Computed values

TiSi4C5 (R3m), +2% uniaxial strain along [1-100], other dimensions held by DFT (PBEsol) => reciprocal of the direction-averaged inverse hole effective mass 0.854 m_0, strain energy 5.558 meV atom⁻¹, uniaxial tensile stress (negative in compression) 8.191 GPa
C₁₃H₁₀N₄Te₅ (C2, monoclinic) by r²SCAN+D4+SOC => reciprocal of the direction-averaged inverse hole effective mass 1.320 m_0
HgInN₃O₆ (R3, rhombohedral) by SG4 => reciprocal of the direction-averaged inverse hole effective mass 1.401 m_0
PbSb2O6 (P-31m) by DFT (r2SCAN) => reciprocal of the direction-averaged inverse hole effective mass 0.679 m_0
cadmium diarsenide (I4₁22, tetragonal) by DFT (PBEsol) (remark: doubtful: the gap is so narrow that the bands may be inverted) => reciprocal of the direction-averaged inverse hole effective mass 0.166 m_0; vs experiment: hole mass 0.094 m_e (tetragonal, single crystal, longitudinal, cyclotron resonance)
La₂WO₆ (Pmn2₁, orthorhombic) by TASK (remark: doubtful) => reciprocal of the direction-averaged inverse hole effective mass 2.769 m_0
Sr₄ZnCdGe₄O₂S₁₂ (P4̄, tetragonal) by HSE12s (remark: doubtful) => reciprocal of the direction-averaged inverse hole effective mass 1.628 m_0
PbCdS₂ (P3m1, trigonal) by DFT-LDA (remark: doubtful) => reciprocal of the direction-averaged inverse hole effective mass 0.623 m_0
C₂N₂Te₄ (P2₁/c, monoclinic) by rVV10 => reciprocal of the direction-averaged inverse hole effective mass 0.687 m_0, polycrystalline shear modulus in the Voigt-Reuss-Hill approximation 3.27 GPa, E_Hill 8.94 GPa, Poisson's ratio (Voigt–Reuss–Hill average) 0.368
CrGaF₆ (R3̄, rhombohedral) by DFT (PBEsol) (remark: doubtful) => reciprocal of the direction-averaged inverse hole effective mass 6.210 m_0
Sc2AsSbO8 (Cmmm) by DFT (PBEsol) => reciprocal of the direction-averaged inverse hole effective mass 1.763 m_0, polycrystalline shear modulus in the Voigt-Reuss-Hill approximation 98.75 GPa, E_Hill 252.9 GPa, Poisson's ratio (Voigt–Reuss–Hill average) 0.281, longitudinal sound velocity v_l (polycrystalline) 7.965 km s⁻¹
La₄PdO₈ (Cmmm, orthorhombic) by DFT (r2SCAN) => reciprocal of the direction-averaged inverse hole effective mass 3.388 m_0
Ti₃Ni₃Ge₂Si (Imm2, orthorhombic) by DFT (PBEsol) => reciprocal of the direction-averaged inverse hole effective mass 1.008 m_0
SiSn (I-4), -1.6% biaxial strain in the (001) plane by GLLB-SC => reciprocal of the direction-averaged inverse hole effective mass 0.137 m_0
ZnGa₂SnO₆ (R3, rhombohedral) by DFT (r2SCAN) => reciprocal of the direction-averaged inverse hole effective mass 1.977 m_0, median of the energy distribution of optical transitions 9.826 eV
SrCaPd₂O₆ (Amm2, orthorhombic), uniaxially strained by -0.8% along [010] by DFT (PBEsol) => reciprocal of the direction-averaged inverse hole effective mass 2.172 m_0, strain energy 0.656 meV atom⁻¹, uniaxial tensile stress (negative in compression) -2.166 GPa